At the r²SCAN+rVV10+SOC level, NbPtSi in Pnma shows a formation energy per atom of -0.86 eV atom⁻¹.